Calculated properties

crystal  system  method  remark  removal energy (at the easiest site found, with any ligands taken from the surface) [eV]
Cu(100) surface carrying 3.9 adsorbed chlorine atoms per nm², with no termination before adsorption  removal of one surface atom as CuCl2(g), in-plane supercell area: 1.01 nm2  rev-vdW-DF2//r²SCAN+rVV10  not checked against measurements; an upper bound  4.42
Si0.5Ge0.5(100), with OH on each dimer's Si and H on its Ge, on alternate sides of the row, after replacing 3.3 OH per nm² by Cl  removal of one surface atom as SiCl(g), in-plane supercell area: 1.23 nm2  r²SCAN+rVV10  not checked against measurements; an upper bound; one random arrangement of the alloy  5.77
initially bare Ge(100), with buckled dimers (p(2×2)), after adsorbing 1.6 HF per nm²  removal of one surface atom as GeF2(g), 1.28 nm² cell  r²SCAN+rVV10  not checked against measurements; an upper bound  3.44
Si(111) with a full top-site H termination (one H per top Si atom) after adsorbing 2.6 HCl per nm²  removal of one surface atom as SiCl2(g), in-plane supercell area: 1.15 nm2  HSE06//r²SCAN+rVV10  not checked against measurements; a rebuilt layer, which a real surface needn't reach; an upper bound  1.60
initially bare TiN(111), ending in Ti, after replacing 1.1 N per nm² by 3 Cl each  removal of one surface atom as Ti(g), 0.93 nm² cell  rev-vdW-DF2//r²SCAN+rVV10  not checked against measurements; an upper bound; its electronic state is in doubt  6.45
initially bare Al(111), after adsorbing 4.8 H per nm²  removal of one surface atom as AlH(g), 0.83 nm² cell  RPBE//r²SCAN+rVV10  not checked against measurements; a rebuilt layer, which a real surface needn't reach; an upper bound  2.85
rearranged form of fluorinated rutile TiO2(110), with terminal F and bridging F, after replacing 3.5 O per nm² by 2 F each  removal of one surface atom as TiF4(g), 1.15 nm² cell  r²SCAN+rVV10  not checked against measurements; a rebuilt layer, which a real surface needn't reach; an upper bound; sensitive to the slab's thickness  1.57
monolayer MoS2, after adsorbing 2.9 H per nm²  removal of one surface atom as SH(g), 1.40 nm² cell  RPBE//r²SCAN+rVV10  not checked against measurements; an upper bound  -1.13
Al2O3 (amorphous, initially bare) after HF adsorption to a surface coverage of 7.2 per square nanometer  removal of one surface atom as AlF3(g), in-plane supercell area: 1.11 nm2  HSE06//r²SCAN+rVV10  not checked against measurements; a rebuilt layer, which a real surface needn't reach; an upper bound; one patch of a glass that a learned potential made  3.71
amorphous SiO2 with OH (rearranged, 4.1 HF adsorbed per nm²)  removal of one surface atom as H2O(g), in-plane supercell area: 1.45 nm2  HSE06//r²SCAN+rVV10  not checked against measurements; a rebuilt layer, which a real surface needn't reach; an upper bound; one patch of a glass that a learned potential made  0.61
Cl/InP(110) with 8.2 Cl atoms nm⁻² adsorbed on the originally clean surface  removal of one surface atom as PCl3(g), in-plane supercell area: 1.47 nm2  r²SCAN+rVV10  not checked against measurements; a rebuilt layer, which a real surface needn't reach; an upper bound  2.37
m-HfO2(-111), clean before modification, with 5.3 O nm⁻² converted to 2 Br each  removal of one surface atom as HfBr4(g), in-plane supercell area: 1.31 nm2  r²SCAN+rVV10  not checked against measurements; a rebuilt layer, which a real surface needn't reach; an upper bound  2.73
initially bare amorphous InGaZnO4, after adsorbing 7.7 HCl per nm²  removal of one surface atom as InCl3(g), 1.16 nm² cell  rev-vdW-DF2//r²SCAN+rVV10  not checked against measurements; a rebuilt layer, which a real surface needn't reach; an upper bound; one patch of a glass that a learned potential made  2.33
initially bare NiAl(110), after adsorbing 8.7 Cl per nm²  removal of one surface atom as Ni(g), 0.92 nm² cell  RPBE//r²SCAN+rVV10  not checked against measurements; an upper bound  4.53
initially bare Rh(100), after adsorbing 7.0 O per nm²  removal of one surface atom as Rh(g), 1.15 nm² cell  r²SCAN+rVV10  not checked against measurements; an upper bound; its electronic state is in doubt; r2SCAN+rVV10's magnetism here may be an artefact  6.50
hydroxylated cubic bixbyite In2O3(111) (initial bridging OH density 3.4 nm⁻²) at an adsorbed HF coverage of 3.4 nm⁻²  removal of one surface atom as H2O(g), in-plane supercell area: 1.78 nm2  HSE06//r²SCAN+rVV10  not checked against measurements; a rebuilt layer, which a real surface needn't reach; an upper bound  1.23